{"formula": "AlCFe3", "sg": "R-3m, No. 166", "xc": "r²SCAN", "shear modulus [GPa]": 83, "elastic modulus (E) [GPa]": 213}
{"formula": "Hg2In2Te", "sg": "R-3m", "xc": "r2SCAN+rVV10", "ΔH_f [eV per atom]": -0.2}
{"formula": "PrMnO4", "sg": "P21/c", "xc": "r²SCAN", "remark": "4f moments left out; the magnetic order is undecided", "maximum local magnetic moment [μ_B]": 1.46, "μ_0M [T]": 0.29, "ferromagnetic stabilization energy relative to the lowest competing magnetic order [meV per magnetic atom]": -1}
{"formula": "CaFe2O4-type NaO4Rh2", "xc": "r²SCAN", "ρ [g/cm^3]": 6.63, "decomposition energy ΔE_d (compound minus competing phases) [meV/atom]": -26, "cohesive energy E_c [eV per atom]": 4.54, "DOS at E_F [per eV per atom]": 0.18}
{"formula": "Cu2ZnSnTe3Se", "sg": "Cm", "xc": "r²SCAN", "remark": "with spin-orbit coupling", "decomposition energy ΔE_d (compound minus competing phases) [meV/atom]": 41}
{"formula": "Ca4Mg3Al5", "sg": "P63/mmc", "xc": "r2SCAN+rVV10", "volume [Å³ per atom]": 23}
{"formula": "HgGa4P4Se", "sg": "R3m", "case": "(11-20) surface", "xc": "r2SCAN+rVV10", "E_vac − E_VBM [eV]": 5.5}
{"formula": "RhSn2", "sg": "Cmce, No. 64", "xc": "r²SCAN", "magnetic moment per atom [μ_B/atom]": 0.0}
{"formula": "CuPtSbS2", "sg": "Pnma", "xc": "r2SCAN+rVV10", "magnetic moment per atom [μ_B/atom]": 0.0}
{"formula": "α-NbO2", "sg": "I41/a", "case": "interstitial Ga", "xc": "r²SCAN", "remark": "with the framework broken", "interstitial gallium binding energy [eV]": -2.75}
{"formula": "Mg2C3", "sg": "Pnnm", "xc": "HSE06", "calculated min. direct gap [eV]": 3.54, "ρ [g/cm^3]": 2.24, "decomposition energy ΔE_d (compound minus competing phases) [meV/atom]": 162, "experimental value": "density 2.204 g/cm³ (X-ray)"}
{"formula": "CaZn2N2", "sg": "P-3m1", "case": "(0001) surface", "xc": "HSE06, as a correction to r2SCAN+rVV10", "remark": "about 0.6 eV less on a face of like energy", "ionization energy (HSE06) [eV]": 4.23, "HSE06 electron affinity of the most stable surface [eV]": 2.15}